Calculated properties

compound & space group & case & method & remark & result \\
\hline
low-density amorphous InGaZnO$_4$ (5.53 g/cm³) & - & O atom (bonded to 2 Ga and 1 Zn; 3.16 Å from the defect) at an O vacancy holding two H (charge +2; as one H on metal and a hydroxyl; the missing O was bonded to 2 In and 2 Zn; nearest metals In at 1.9 Å, In at 2.1 Å, Zn at 2.4 Å, Zn at 3.1 Å and Ga at 3.6 Å) & LAK on r2SCAN geometries & such values missed their lab check; a learned potential made the glass & ¹⁷O NMR quadrupolar coupling parameter C_Q 4.71 MHz \\
gaseous InMe2(NH3) & - & name: amminedimethylindium & ωB97X-D3(BJ) & - & zero-point energy 2.917 eV \\
Ca/Ge co-substituted wurtzite AlN with cation-site fractions of 25% Ca and 25% Ge & - & stress-free, one quasi-random Al24Ca12Ge12N48 cell & r2SCAN+rVV10 & - & average Z*$_{Born}$(N) for directions perpendicular to c -2.63 e; mean Z*$_{zz}$ of N (z ∥ c) -2.70 e \\
non-crystalline In–Ga–Zn oxide with [In]:[Ga]:[Zn] = 5:1:6 & - & O atom (neighbours Zn at 1.91 Å (which has 4 O), In at 2.15 Å (5 O), In at 2.35 Å (6 O), In at 2.43 Å (6 O); 2.79 Å from the defect) at an O vacancy (charge +2; the missing O was bonded to 2 In and 2 Zn; nearest metals Zn at 1.9 Å, In at 2.2 Å, In at 2.3 Å, Zn at 2.6 Å and Ga at 3.2 Å) & LAK on r2SCAN geometries & such values missed their lab check; a learned potential made the glass; the sign means little, as η is near 1 & ¹⁷O NMR quadrupolar coupling parameter C_Q 3.03 MHz; electric field gradient asymmetry parameter 0.86 \\
silicon oxycarbide (amorphous, 9 at% C, 0 at% H, model formula Si$_{42}$C$_{10}$O$_{64}$) & - & reaction Si-O + NH3 → Si-NH2 + H-O of one molecule with one Si-O bond, at one 1.66 Å bond picked as typical, with the attacked Si bonded to 3 O and 1 C, and the leaving O to 2 Si at an angle of 129° to the bond, with the molecule beside it, before it reacts & r2SCAN+rVV10 & the glass is a bond-switching model; other bonds change too & attacked-Si Bader charge 3.15 e; Bader charge on the leaving O atom -1.63 e; Bader charge on the N atom of the molecule -1.28 e; atoms-in-molecules (AIM) net charge of the transferred hydrogen 0.44 e \\
hexagonal cadmium(II) selenide & - & B$_{\mathrm{i}}$, with the pure elements as reservoirs & rev-vdW-DF2 with HSE06 band edges & a lower state may be missing; not checked against measurements & midgap formation energy 2.84 eV; ground-state defect charge for E$_F$ − E$_V$ = E$_g$/2 3 e \\
amorphous In-Ga oxide (In:Ga = 1:2) & - & - & DD-PBE0 & a learned potential made the glass & electronic dielectric constant ε$_∞$ 3.52 \\
amorphous TiO$_2$ with 4.1 OH/nm² & - & reaction O-H* + butanal → O-(butanal·H)*, 1.46 nm² cell & rev-vdW-DF2//r2SCAN+rVV10 & r2SCAN+rVV10 missed its lab check on barriers; one patch of a glass that a learned potential made & E$_a$ from the adsorbed state 0.59 eV; ΔE‡ relative to the separated reactants -0.45 eV \\
rock salt AlN with B on 2.08% of the cation sites & - & stress-free, one quasi-random Al47BN48 cell & DFT (LDA) & the same calculation in r2SCAN+rVV10 missed its lab check & energy above the wurtzite phase 223.9 meV per formula unit \\
gaseous Br2 & - & name: bromine & r2SCAN-D4//ωB97X-D3(BJ) & - & ionization energy (adiabatic) 10.24 eV \\
Mo$_3$Al$_2$C & #213 & r2SCAN structure & LAK + Boltzmann transport with a constant mean free path & the same calculation in r2SCAN missed its lab check & n$_H$(295 K) from the magnitude of the mean Hall coefficient 0.638 ×10²² cm⁻³; Hall mobility at 295 K divided by the mean free path in nm 4.07 cm2/V·s \\
gaseous BMe2 & - & name: dimethylboron & binary-encounter-Bethe (BEB) theory on Hartree-Fock orbitals with an ωB97M-V threshold & not checked against measurements & electron-impact TICS at 50 eV 7.86 Å²; electron-impact TICS at 70 eV 8.20 Å²; electron-impact TICS at 100 eV 7.86 Å²; electron-impact TICS at 200 eV 6.09 Å²; electron-impact TICS at 500 eV 3.51 Å²; electron-impact TICS at 1000 eV 2.11 Å² \\
gas-phase reaction Ti(NMe2) → Ti + NMe2 & - & - & a collision-limit estimate on CCSD(T)//PBE0-D3(BJ) & not checked against measurements; a ground state's spin is unsure; the program warned about an electronic state & log10(k∞,max/s⁻¹) at 200 °C -12.8; log10(k∞,max/s⁻¹) at 300 °C -7.7; log10(k∞,max/s⁻¹) at 400 °C -4.1 \\
non-crystalline In–Ga–Zn oxide with [In]:[Ga]:[Zn] = 2:1:1 & - & Ga atom (neighbours O at 1.84, 1.86, 1.86 and 1.87 Å; nearest metal In at 2.94 Å), defect-free, quenched sample 7 & r2SCAN ΔSCF & not checked against measurements; a learned potential made the glass & Ga 2p core-level binding energy shift relative to the Ga average in the defect-free film -0.14 eV \\
low-k organosilicate glass (SiCOH) with a 2:3 CH3:Si ratio (Si$_{27}$C$_{18}$O$_{45}$H$_{54}$ supercell) & - & reaction Si-CH3 + HCl → Si-Cl + CH4 of one molecule with one Si-CH3 bond, at one 1.84 Å bond picked for a low transition state, with the attacked Si bonded to 3 O and 1 C, and the leaving C to 3 H and 1 Si at angles of 109°, 112° and 112° to the bond & rev-vdW-DF2 on r2SCAN+rVV10 geometries & not checked against measurements; the glass is a bond-switching model & encounter complex energy relative to the infinitely separated molecule and glass -0.36 eV \\
Si dangling bond (backed by two O and one Si) with added F near the interface of SiO2 on Si(110) & - & 1.4 Å into the amorphous SiO2 from interface 1 & DFT-HSE06 & one site in one model; the site was built around H, so may be tight; a lower structure may be missing; not checked against measurements & binding energy E$_b$ (> 0 if bound) with respect to the F interstitial 7.8 Å deep in Si, for E$_F$ at the Si VBM 2.82 eV; binding energy E$_b$ vs. F_i located 7.8 Å into the Si (E$_F$ at mid-gap of Si, positive = bound) 3.95 eV; binding energy relative to interstitial F at a depth of 7.8 Å in the Si (positive if bound) with the Fermi level at the Si conduction band minimum 3.95 eV \\